We ran transition-state theory on optB88-vdW//r²SCAN+rVV10 on the reaction O-H* + HfCl4 → O-HfCl3* + HCl at a full inhibitor layer of trimethoxy(propyl)silane (bound by Si(nPr)(OMe)3 + H* → SiC5H13O2* + CH4O; 2.8 per nm²) on amorphous SiO2 with 4.1 OH/nm² (lateral cell area 1.45 nm², under 10 Pa of gas) (remark: not checked against measurements; an unconfirmed saddle; one patch of a glass that a learned potential made; the separated products may be too high; the slab has a lower form; with estimated vibrations) and found that its log10 of the net rate per site in s⁻¹ at 150 °C, ignoring competing reactions is -4.5, its log10 of the net rate per site in s⁻¹ at 250 °C, ignoring competing reactions is -3.6 and its log10 of the net rate per site in s⁻¹ at 350 °C, ignoring competing reactions is -3.2.